ScZrZn2 (space group No. 38) was studied in GGA-PBEsol, where its lowest zone-center optical phonon frequency (negative if imaginary) equals 120.0 1/cm.

Within GGA-PBEsol, Au4Pd3 (space group No. 139) (remark: doubtful) is found to have an electronic density of states near the Fermi level (within about 0.2 eV) of 0.650 states/eV per atom.

Within r²SCAN, Zn3Ru (space group No. 194) is found to have a calculated band gap of 0.0 eV.

Within GLLB-SC, Ca4BiTe2Cl (space group No. 139) is found to have a harmonic mean of the directional hole effective masses of 0.664 m₀.

Sr2RhGa (space group No. 160) was studied in SevenNet-l3i5 (machine-learned potential), where its V/N equals 34 Å3/atom.

Within LDA, LaPt2Au (space group No. 123) is found to have a V/N of 19 Å3/atom.

ordered Cd0.5Hg0.25Zn0.25Se (space group No. 156) was studied in r2SCAN+D3(BJ), where its harmonic mean of the directional hole effective masses equals 0.175 m₀.

Within r²SCAN, AgPbSeF (space group P4/nmm) (-1.5% biaxial strain in the (001) plane) is found to have a unit-cell edge length a of 4.065 angstrom, a c of 9.714 angstrom, a crystal density of 8.543 g/cm^3, an average nearest-neighbor distance ⟨d_NN⟩ of 2.660 angstrom, a minimum distance from F to its nearest neighbors of 2.537 angstrom and a maximum distance from F to its first-shell neighbors of 2.537 angstrom.

Within rVV10, CB4Cl6O (space group No. 160) (pressurized to 4.5 GPa) is found to have a calculated band gap of 3.8 eV.

Within LDA, PbCd2SeTe2 (space group No. 8) (-1.5% [010] uniaxial strain) is found to have an E_strained − E_unstrained of 0.843 meV per atom and a uniaxial normal stress (compression negative) of -0.488 GPa.

Mo4Al (space group I4/m) was studied in PET-OMat-S (machine-learned potential), where its lowest zone-center optical phonon frequency (negative if imaginary) equals 175.7 1/cm.

Within GGA-PBEsol, InGa2N3 (space group No. 44) is found to have a unit-cell edge length a of 3.277 angstrom, a lattice parameter b of 9.879 angstrom, a c of 4.669 angstrom, a crystal density of 6.509 g/cm^3, an average nearest-neighbor distance ⟨d_NN⟩ of 1.976 angstrom and a minimum distance from N to its nearest neighbors of 1.942 angstrom.